DFT results

| Compound | Symmetry | System | Theory | Remark | Result | experiment |
|---|---|---|---|---|---|---|
| rutile NbO$_2$ | P4$_2$/mnm | - | Meep, on r2SCAN | - | dense L/S contrast of the mask 96.3 %; two-pitch best-focus delta of the mask 7.1 nm | - |
| BaCu3Au2 | P6/mmm | - | DFT-r2SCAN | - | average volume per atom 19.1 Å³/atom | - |
| AlRe$_3$O$_{12}$ | R3 | - | r2SCANh | - | calculated energy band gap 5.35 eV | - |
| TiTaC$_2$ | P4$_2$/mmc | - | G₀W₀@r2SCAN | - | hot-electron lifetime at 2 eV (G0W0) 6.6 fs; inelastic mean free path (IMFP) of 2 eV electrons from G₀W₀ 2.6 nm; inelastic mean free path (IMFP) of 5 eV electrons from G₀W₀ 0.9 nm; G0W0 hole lifetime at 2 eV 16.2 fs; hole IMFP at 2 eV (G0W0) 11.0 nm | - |
| zinc blende MnS(331) surface | - | - | DFT-r2SCAN | may be polar | surface energy per unit area 0.78 J m-2 | - |
| Ac2S3 | R-3c | - | DFT-r2SCAN | - | calculated energy band gap 3.47 eV | - |
| Mo$_6$OsGe(211) surface | Pm$\bar{3}$ | - | DFT-r2SCAN | - | surface energy per unit area 2.78 J m-2 | - |
| InZrI$_3$ | P$\bar{3}$1m | - | DFT-HSE06 | - | calculated E$_g$^dir 1.29 eV | - |
| Mg3HgSe4 | P-43m | - | a fit to the RPA's screening (on r2SCAN's bands) | - | screening wave vector 1.14 Å⁻¹ | - |
| NdAc$_3$Be$_4$O$_{10}$ | P1 | - | DFT-HSE06 | 4f levels left out | calculated energy band gap 5.74 eV | - |
| BeSiS3 | C222 | bands: hse06, direction: fastest, kelvin: 300, field: 20, length: 50 | ensemble Monte Carlo (on r2SCAN's valleys corrected by HSE06) | - | peak electron drift velocity 1.44 10⁷ cm/s; field required for 90% of maximum electron velocity 89 kV/cm; relative decrease in electron velocity between the peak-velocity field and twice that field 13 %; electron v$_d$ (20 kV/cm) 0.57 10⁷ cm/s; electron ⟨E⟩ at 20 kV/cm 0.044 eV; transient electron drift velocity averaged over the initial 50 nm at 20 kV/cm 0.49 10⁷ cm/s | - |
| PdBe$_2$ | R$\bar{3}$m | - | DFT-r2SCAN | - | average volume per atom 10.0 Å³/atom | - |
| YAlO | P4/nmm | - | DFT-r2SCAN | - | elastic shear modulus 31 GPa; tensile modulus 84 GPa | - |
| ordered ZnTe$_{0.25}$S$_{0.75}$(102) surface | I$\bar{4}$2m | - | r2SCAN+rVV10 | - | surface energy per unit area 0.56 J m-2 | - |
| K$_2$TlSb | Fm$\bar{3}$m | temperature: 300, bands: hse06, doping: 19 | Boltzmann transport at a constant relaxation time (r2SCAN's bands fitted to HSE06's, with spin-orbit coupling) | - | thermoelectric power from the band structure alone for 10¹⁹ holes/cm³ at 300 K 477 μV/K; conductivity mass of holes (p = 10¹⁹ cm⁻³, T = 300 K) 0.38 m_e; p-type complexity factor N$_v$*K* at 300 K and p = 10¹⁹ cm⁻³ 36.0; power factor S²σ at optimal hole doping at 300 K for a relaxation time of 10 fs 90.7 μW/(cm K²); peak thermoelectric power factor (PF) for holes along the most favourable axis at 300 K with a constant relaxation time of 10 fs 90.7 μW/(cm K²); thermoelectric power factor (PF) anisotropy ratio, best/worst axis, with hole doping optimised for the best axis (T = 300 K) 1.0 | - |
| AcPdGe$_3$ | I4mm | - | DFT-PBEsol | - | calculated energy band gap 0.00 eV | - |
| MgAuZn2 | F-43m | (110) surface | DFT-r2SCAN | - | work function 4.15 eV | - |
| CuO | P42/mmc | temperature: 300 | r2SCAN+U | without scattering by spins | phonon thermal conductivity κ$_{ph}$ in the direction where it is highest, from the Boltzmann equation with r2SCAN+U at 300 K 68.66 W/(m K); r2SCAN+U BTE mean phonon thermal conductivity at 300 K neglecting phonon-isotope scattering 58.31 W/(m K); κ$_L$ along a at 300 K (BTE, r2SCAN+U) 68.66 W/(m K); lattice contribution to the thermal conductivity along b at 300 K (Peierls–Boltzmann equation, r2SCAN with a Hubbard U correction) 68.66 W/(m K); phonon thermal conductivity in the c direction at 300 K from the BTE with r2SCAN+U force constants 32.59 W/(m K) | CuO (C2/c): thermal conductivity = 13.5 W/(m K) (298 K) |
| ZnInAlGeSb4 | I-4 | - | DFT-HSE06 | - | ΔE$_f$ -0.15 eV/atom | - |
| BeSb$_2$ | P4$_1$2$_1$2 | - | DFT-HSE06 | - | calculated energy band gap 1.20 eV | - |
| Lu$_3$Cu$_6$ScIn$_2$O$_{12}$ | C2/m | - | r2SCAN+U | - | elastic shear modulus 39 GPa; tensile modulus 107 GPa | - |
| Cu$_2$Ag$_6$Zn$_3$Si$_2$ | I$\bar{4}$3m | - | DFT-r2SCAN | - | average volume per atom 15.1 Å³/atom | - |
| ordered Mg$_{0.5}$Zn$_{0.5}$Br$_2$ | P2$_1$/c | - | DFT-r2SCAN | - | lattice contribution to the thermal conductivity along a at 300 K (Boltzmann transport, r2SCAN functional) 0.79 W/(m K); κ$_{lat}$,b (300 K, BTE, r2SCAN) 0.41 W/(m K); lattice thermal conductivity κ$_L$ in the c direction at 300 K from the phonon BTE with the r2SCAN functional 0.70 W/(m K); MFP below which phonons contribute 50% of κ$_{lat}$ at 300 K (r²SCAN, BTE) 15.2 nm; mean κ$_{lat}$ at 300 K with no phonon–isotope scattering (r2SCAN phonon BTE) 0.64 W/(m K); 4-phonon to total scattering rate ratio for heat-carrying modes (phonon BTE, r2SCAN, 300 K) 14.0 % | - |
| ordered Mg$_{0.25}$Zn$_{0.75}$Au | R$\bar{3}$m | - | DFT-r2SCAN | - | current spin polarization (I$_{maj}$ − I$_{min}$)/(I$_{maj}$ + I$_{min}$) 0.00 %; ω$_p$,min over all directions 8.06 eV; plasma frequency maximized over polarization directions 8.68 eV; ρ × λ 9.7 10⁻¹⁶ Ω m²; ρ$_{0λ}$ along the optimal transport axis 9.3 10⁻¹⁶ Ω m²; ρ × λ (worst-case axis) 10.8 10⁻¹⁶ Ω m² | - |
| ordered CdTe$_{0.875}$Se$_{0.125}$ | F$\bar{4}$3m | - | perturbation theory (r2SCAN) | - | ε$_∞$ (AMSET input) 7.4 | - |
| Li2Ag4Te3 | P-3m1 | (0001) surface | r2SCAN+D4 | - | surface energy per unit area 0.30 J m-2 | - |
| Sc$_3$Hf$_6$Ir$_6$PdPt$_2$Bi$_3$Sb$_6$ | P3m1 | - | DFT-r2SCAN | - | B$_0$ 143 GPa | - |
| Ag$_2$Sn$_2$Ge$_3$P$_6$ | I$\bar{4}$2m | temperature: 300, bands: hse06, carriers: holes, doping: 19 | phonons at Γ and the response to a field (r2SCAN) | - | relative permittivity ε$_r$ (static, AMSET input) 17.5; effective energy of the polar optical phonons 25 meV | - |
| LiMnIr$_6$(041) surface | Pmmm | - | DFT-r2SCAN | - | work function 5.02 eV | - |
| Cu$_5$NiGa$_2$S$_8$ | I$\bar{4}$m2 | - | DFT-r2SCAN | - | average volume per atom 17.9 Å³/atom | - |
| BeAsP | Pna2$_1$ | - | DFT-HSE06 | - | ΔE$_f$ -0.28 eV/atom | - |
| TlPb2Ni2V3O12 | I41/acd | temperature: 300 | Boltzmann equation in PET-OMat, on a structure that the potential relaxed and DFT didn't | - | relative coherence contribution to the lattice thermal conductivity at 300 K (BTE, machine-learned potential) 52.00 %; relative weight of the four-phonon channel in the scattering of phonons that carry heat, from MLIP-based Boltzmann transport at 300 K 12.0 %; MFP below which phonons contribute 50% of κ$_{lat}$ at 300 K (ML potential, BTE) 6.9 nm; BTE-calculated a-axis lattice thermal conductivity κ$_L$ at T = 300 K using a machine learning potential (MLP) 1.02 W/(m K); MLIP-based phonon thermal conductivity in the b direction at 300 K from Boltzmann transport theory 1.02 W/(m K); c-axis κ$_{lat}$ at 300 K from Boltzmann transport with a machine-learned force field 0.74 W/(m K) | - |